With r2SCAN+rVV10, we obtain for the etch step (*N)TiF3 + HCl(g) → *NH + TiClF3(g) (HCl breaking the last Ti-N back bond; once the site has reacted with 2 HF; Ti in place of the reacting Si atom; the site also has a dative bond to *NH; the site also has a dative bond to *NH2) on (0001) surface of β-Si₃N₄ terminated by NH₂ (6.0 nm⁻²) and NH (6.0 nm⁻²) (1.50 nm² cell) (remark: the reference surface relaxed to a lower form) a zero-point correction to the transition-state energy (relative to the separated reactants) of 0.01 eV and a zero-point correction to the reaction energy (from the separated reactants to the separated products) of 0.08 eV.
Calculations on the aqueous conversion of [AgBr(H2O)2] (distorted T-shaped, singlet) to [AgBr(H2O)] (linear, singlet) (balanced by liquid water) with r2SCAN-D4/SMD//B3LYP-D4 with no outer waters (remark: not checked against measurements) yield a standard Gibbs energy change at 25 °C of -1.9 kJ/mol.
With LAK on r2SCAN geometries, we obtain for an O atom (bonded to 3 In and 1 Zn; 3.87 Å from the defect) at an O vacancy (charge 0; the missing O was bonded to 1 In and 3 Zn; nearest metals In at 1.9 Å, Zn at 2.0 Å, Zn at 2.3 Å, Zn at 2.4 Å and In at 2.9 Å) in amorphous In-Zn oxide (In:Zn = 1:1) (remark: such values missed their lab check; a learned potential made the glass; it may ionize in a larger cell) a quadrupole coupling C_Q of ¹⁷O of -2.88 MHz.
With r2SCAN ΔSCF on r2SCAN+rVV10 geometries, we obtain for a Hf atom (bonded to 4 O, and to O of the surface) of intact adsorbed Hf(OMe)4 on amorphous SiO₂ surface at a coverage of 4.1 F atoms per nm² (coverage 0.69 per nm²) (remark: its lab check passed, but had no case like this; one small patch, and a learned potential made the glass; the surface is metastable, as it has a lower form; its calibration, in a metal, may not carry over; at best metastable, as a reacted form is lower; less sure for a transition metal in a compound) a core-level Hf 4f7/2 binding energy (from the vacuum level of the adsorbate-free surface, calibrated to one measured line) of 22.53 eV.
Calculations on a Mg substitutional on Si in beta-SiC (3C polytype, charge -1, spin 1/2, about C3v symmetry, nucleus: C with 4 Si at 1.88 to 1.89 Å, 2.89 Å from the atom with the most spin, mean of 3 alike) with r2SCAN on HSE06 geometries yield a net spin on the atom (in its Voronoi cell) of 0.052 electrons.
With harmonic transition-state theory on optB88-vdW//rev-vdW-DF2, we obtain for the reaction CoO(EtCp)* → Co(EtCp)* + O* on Co(0001) (remark: the same calculation in rev-vdW-DF2 missed its lab check on barriers) a log10 of the forward rate constant in s⁻¹ (200 °C) of 8.3, a log10 of the forward rate constant in s⁻¹ (300 °C) of 9.1, a log10 of the forward rate constant in s⁻¹ (400 °C) of 9.7 and a log10 of the backward rate constant in s⁻¹ (300 °C, per site at unit coverages) of 9.0.
Calculations on a pair made of a Ge substitutional on Al and a C substitutional on Al in alpha-Al₂O₃ (R3̄c) (charge -1, spin 1/2, about C3 symmetry, nucleus: O with 4 Al at 1.89 to 2.00 Å, 2.67 Å from the atom with the most spin, mean of 3 alike) with HSE06 hybrid DFT (remark: this charge is never the stable one) yield a net p spin on the atom (in its PAW sphere) of 0.028 electrons.
Calculations on the etch step *WO + *Cl → WOCl(g) (the W is an adatom, and takes Cl from the terrace) on W(110) with 0.9 Cl per nm² on its terrace (1.13 nm² cell) with r2SCAN+rVV10 (remark: the saddle may be that of another motion) yield a zero-point correction to the activation barrier of -0.01 eV.